Computed values

Task: estimate the optB86b-vdW on r2SCAN geometries result for zinc in an interstitial position (Zn_i) in cobalt disilicide (CoSi2) [Fm-3m] (remark: not checked against measurements; it pushes an atom of Co off its site).
Answer: dissolution energy of Zn, referenced to bulk Zn 1.63 eV

Q: What does rev-vdW-DF2 give for the band of the antisymmetric Si-O stretch of O bonded to two Si (mixed with the O-C stretch of CH3 bonded to O; one mode per cell) at the reacting site after the step O-H* + Si(nPr)(OMe)3 → O-Si(OMe)3* + C3H8 on amorphous SiO2 with 4.1 OH per nm² (1.5 nm² cell) (remark: not checked against measurements; one small patch, and a learned potential made the glass; the product may have lower forms)?
A: The infrared band strength per cell for out-of-plane polarisation is 89 km/mol.

Q: What does rev-vdW-DF2 give for the reaction Co(CH3CH(CH2)NC(CH3)NCH(CH3)CH3)* → Co* + CH3CH(CH2)NC(CH3)NCH(CH3)CH3* on Co/Si-terminated CoSi(100) precovered with 15.4 Si per nm² (1.56 nm² cell) (remark: this method missed its lab check on clean surfaces' barriers; the surface itself rearranges; the layer is metastable; it binds differently on the clean surface; the clean surface's cell may differ in width)?
A: The transition-state destabilisation relative to the clean surface, both energies referenced to the gas (positive = less stable) is -1.06 eV.

Q: What does DD-PBE0 give for an interstitial O2 molecule in amorphous In-Ga-Zn oxide (In:Ga:Zn = 2:1:1) (remark: a learned potential made the glass; not checked against measurements; only 4 of 8 sites gave a value; it may sooner change its charge at most sites; a lower hop is often missed; one hop doesn't show how mobile it is; the sites that gave a value needn't be typical)?
A: The σ(min. single-hop Ea) over void-adjacent sites (O2 migration, q = 0) is 0.96 eV.

Q: What does HSE06 give for an O vacancy near the interface of amorphous La2O3 on amorphous HfO2 (0.4 Å into the amorphous HfO2 from interface 2, at a site bonded to 3 Hf + 1 La) (remark: one site in one model; not converged with the cell's size; a lower structure may be missing; this method missed its lab check)?
A: The defect effective U parameter centered on charge state +1 is -0.30 eV.

Task: estimate the rev-vdW-DF2//r2SCAN+rVV10 result for the clean Ru(10-10) surface after uptake of 4.4 F atoms/nm² (0.92 nm² surface cell) (remark: its electronic state is in doubt; r2SCAN+rVV10 missed its lab check on level shifts; r2SCAN+rVV10's magnetism here may be an artefact).
Answer: WF 6.14 eV and ΔWF vs. unmodified surface 1.13 eV

Task: estimate the RPBE//rev-vdW-DF2 result for the reaction Al(Me-amd)I2* → AlI2* + Me-amd* on Al/Cu-terminated θ-CuAl2(101) (Me-amd: N,N'-dimethylacetamidinate) (remark: this method puts whole depositions too far uphill).
Answer: ΔEr (each adsorbed species calculated separately) 0.13 eV

Task: estimate the optB88-vdW//rev-vdW-DF2 result for C–SiCl3 bond scission in cyclo[C(CH3)(SiCl3)CHCHCHCH]* giving (MeCp)* + SiCl3* on Si-terminated HfSi(210) (lattice axes b < c < a) (remark: not checked against measurements).
Answer: ΔEr (each adsorbed species calculated separately) -2.31 eV

Task: estimate the LAK on r2SCAN geometries result for Cl-substituted GaN (P63mc, N-site dopant fraction 1.39%, dopant density 6.1×10²⁰ cm⁻³) (periodic charge-neutral doping, pristine r2SCAN lattice constants, SOC not included) (remark: not checked against measurements).
Answer: n/ND 2

Q: What does HSE06 give for the lutetium-tin pair (LuHf–SnHf) in monoclinic hafnium(IV) oxide (ground-state structure at each charge state q) (remark: the supercell may bias an open shell's anisotropy; not checked against measurements)?
A: The lowest principal value of the force dipole tensor at defect charge q = +1, Fermi level at the top of the valence band (positive when it dilates the crystal) is 3.7 eV, the intermediate principal value of the elastic dipole tensor (positive = expansive) for charge state +1, Fermi level at the VBM is 14.2 eV and the largest elastic dipole eigenvalue at charge +1, Fermi energy at the valence-band maximum (positive if the lattice expands) is 15.5 eV.

Q: What does ωB97M-V//r2SCAN+rVV10 give for the reaction Hf(NMe2)2* + F* + HNMe2(g) → Hf(NMe2)3* + HF(g) at a top Hf atom (originally bonded to 6 F) on HfF4(-111) (1.78 nm² surface cell) (remark: not checked against measurements; a state may be metastable)?
A: The energy change on ligand uptake is 1.08 eV.

Q: What does r2SCAN on HSE06 geometries give for technetium substituting for germanium (TcGe) in rutile germanium(IV) oxide [P42/mnm] (charge +1, spin 1, about C2h symmetry, nucleus: Tc with 6 O at 1.91 to 1.94 Å, part of the defect and with the most spin) (remark: transition-metal guests' couplings missed their lab check; the ground state is unsure; the orbital term is left out, and may be large)?
A: The isotropic ⁹⁹Tc hyperfine coupling a is -288 MHz and the ⁹⁹Tc dipolar hyperfine constant b (A∥ = a + 2b) is 52.8 MHz.

Q: What does r²SCAN give for a Ga atom (bonded to 4 O; 3.25 Å from the defect) at an O vacancy (charge +2; the missing O was bonded to 1 Ga and 3 Zn; nearest metals Ga at 2.0 Å, Zn at 2.1 Å, Zn at 2.6 Å, Zn at 2.7 Å and Ga at 3.2 Å) in gallium zinc oxide (amorphous, 1 Ga per 5 Zn) (remark: not checked against measurements; a learned potential made the glass; without the cell's charged background, about 0.2 eV higher per unit of positive charge; with the core hole its sign may differ)?
A: The initial-state Ga 1s core-level binding energy shift relative to the Ga average in the defect-free film is 0.44 eV and the change in the atom's initial-state Ga 1s binding energy on introducing the defect is 0.50 eV.

Q: What does r²SCAN give for an added Pt atom in a-TiB2 (starting positions at the largest voids, after relaxation, mean over sites) (remark: a learned potential made the glass)?
A: The atoms-in-molecules (AIM) charge on Pt in its relaxed site is -0.90 e, the volume enclosed by the zero-flux surfaces around Pt at its equilibrium site is 18.4 Å^3, the magnetic moment of Pt at rest (not at a saddle point) is 0 μB and the equilibrium distance between Pt and the closest atom is 2.11 Å.

Q: What does HISS give for the aluminum-silicon pair (AlSi–SiN) in beta-trisilicon tetranitride [P63/m] (3-fold Si-coordinated N site, mean distance 1.73 Å, total magnetic moment 0 μB for q = 0 and 1 μB for q = -1, metastable configuration for q = -1) (remark: one charge is never the lowest (negative U); the pair isn't bound at some charges; such values missed their lab check)?
A: The vertical optical emission energy, conduction band to defect, charge 0 before capture is 0.28 eV, the vertical optical transition energy for electron ionization at q = -1 is 3.09 eV, the vertical PL energy, valence band hole captured by the defect at q = -1 is 3.54 eV and the vertical valence-band-to-defect transition energy, initial charge 0 is 6.35 eV.

Task: estimate the RPBE on r2SCAN geometries result for an added Bi atom in a-Mo2C (starting positions at the largest voids, after relaxation, mean over sites) (remark: not checked against measurements; a learned potential made the glass).
Answer: dissolution energy relative to bulk Bi 3.40 eV

Q: What does HSE06 give for substitutional Hf on an Zn site near the amorphous HfO2/amorphous InGaZn4O7 interface (7.0 Å into the amorphous InGaZn4O7 from interface 1, at a site bonded to 4 O, Fermi level at the VBM of amorphous InGaZn4O7, against hcp Hf and hcp Zn) (remark: one site in one model; a hybrid's energy for a metal is a doubtful reference; not checked against measurements)?
A: The formation energy for a defect charge of +2 is -10.05 eV.

Q: What does r²SCAN give for Sr on Hf's site next to interstitial H in HfZrO4 [Pc] (an ordered alloy, in its lowest form at each charge) (remark: not checked against measurements)?
A: The lowest principal value of the force dipole tensor at defect charge q = -1, Fermi level at the top of the valence band (positive when it dilates the crystal) is 16.0 eV, the intermediate principal value of the elastic dipole tensor (positive = expansive) for charge state -1, Fermi level at the VBM is 21.8 eV and the largest elastic dipole eigenvalue at charge -1, Fermi energy at the valence-band maximum (positive if the lattice expands) is 22.8 eV.

Task: estimate the r²SCAN result for titanium substituting for silicon (TiSi) in iridium monosilicide (IrSi) [Pnma] (chemical potentials bounded by the elemental phases or spontaneous vacancy formation, competing compounds not considered) (remark: not checked against measurements).
Answer: Ti impurity formation energy in the Ir-rich limit, referenced to bulk Ti -1.08 eV and Ti impurity formation energy in the Si-rich limit, referenced to bulk Ti 0.38 eV

Q: What does optB88-vdW//rev-vdW-DF2 give for CH3N(CH2)CH2* → CH2N(CH2)CH2* + H*, Al/Cu-terminated η2-CuAl(001), axes b < c < a (remark: the same calculation in rev-vdW-DF2 missed its lab check)?
A: The Ea from the adsorbed reactant is 1.39 eV.

Task: estimate the HSE06 result for the arsenic-fluorine pair (AsN–FN) in wurtzite gallium mononitride [P63mc] (charge +1, spin 1/2, about C1 symmetry, nucleus: Ga with 4 N at 1.93 to 1.95 Å, 5.1 Å from the atom with the most spin) (remark: this charge is never the stable one; the isotropic part lacks core polarization).
Answer: gallium-69 hyperfine parameter along the principal axis of weakest coupling 42.0 MHz, ⁶⁹Ga A-tensor eigenvalue of intermediate magnitude 42.5 MHz and largest-magnitude principal value of the ⁶⁹Ga hyperfine tensor 51.6 MHz

Task: estimate the r²SCAN result for an O atom (bonded to 2 In, 1 Ga and 1 Zn at 1.84 to 2.52 Å) in amorphous In-Ga-Zn oxide (In:Ga:Zn = 5:1:6) (defect-free, quenched sample 7) (remark: such values missed their lab check; a learned potential made the glass).
Answer: ¹⁷O QCC (C_Q) 3.20 MHz and asymmetry ηQ of the quadrupole coupling tensor 0.69

Task: estimate the ωB97M-V/SMD//B3LYP-D4 result for H3PO4-assisted hydrolysis of the Si-O bond of Si(CH2CH2CF3)(OH)2-OSiH3 in water (cluster model of a low-k film or silane monolayer) (3 additional explicit H₂O, etchant at 1 mol L⁻¹, associative reaction path) (remark: this method missed its lab check).
Answer: Gibbs energy of activation at 25 °C taken as the largest increase from the reactants or any preceding minimum 99.0 kJ/mol, log10 of the Eyring rate constant per bond (s⁻¹) at 25 °C and 1 M etchant -4.6 and log10 of the bimolecular Eyring rate constant per bond (L mol⁻¹ s⁻¹, 25 °C, dilute limit) -4.6

Q: What does optB86b-vdW on r2SCAN geometries give for germanium substituting for niobium (GeNb) in niobium subnitride (Nb2N) [P-31m] (chemical potentials bounded by the elemental phases or spontaneous vacancy formation, competing compounds not considered) (remark: not checked against measurements)?
A: The Ge impurity formation energy in the Nb-rich limit, referenced to bulk Ge is 2.90 eV and the Ge impurity formation energy in the N-rich limit, referenced to bulk Ge is 1.32 eV.